Ag₂In₂Au [Fmm2] was studied in PBEsol (remark: doubtful: the cells may differ in a second way, such as a distortion that only some of them made, so their differences needn't come from the stated change), where its average bond length from Ag to its 12 closest atoms equals 3.025 Å.

A neutral oxygen vacancy (V_O) (site 1 of 4) in CuCdMg₄O₆ [P2/m] (24-site supercell) was studied in LDA, where its mean outward NN displacement Δr around the defect equals 0.025 Å and its maximum atomic displacement in the host lattice equals 0.160 Å.

A zirconium-on-tungsten substitution (Zr_W) (site 2 of 3) in MoW₇ [P4̄m2] (Zr doping level: 7.14%) was studied in PBE, where its near-Fermi-level density of states (DOS, window half-width ≈ 0.4 eV) equals 0.508 states/eV per atom.

Sn₃Si₅C₄ [Pm] was studied in rSCAN (remark: doubtful: it includes the strain energy of another functional's geometry), where its E_form equals 0.62 eV/atom.